Computed values

[r2SCAN+rVV10] trigonal S4 Se2 Ta1 V2 (P3m1, trigonal): occupied S 3p band center relative to the Fermi level = -3.33 eV
[r2SCAN] monoclinic C1 Fe2 Ge2 La1 Sc1 (Cm, monoclinic): occupied C 2p band center relative to the Fermi level = -3.56 eV
[r2SCAN+rVV10] monoclinic As3 La6 Sb1 Se2 (C2/m, monoclinic): occupied Sb 5p band center relative to the Fermi level = -2.28 eV, As 4s PDOS per atom integrated over occupied states = 1.5, occupied As 4s band center relative to the Fermi level = -10.51 eV, As 4p PDOS per atom integrated over occupied states = 3.8, occupied As 4p band center relative to the Fermi level = -2.54 eV, Se 4p PDOS per atom integrated over occupied states = 4.6
[r2SCAN+rVV10] CuGeTe4 (C2/m): occupied Te 5s band center relative to the Fermi level = -11.45 eV, Te 5p PDOS per atom integrated over occupied states = 4.1, occupied Te 5p band center relative to the Fermi level = -3.23 eV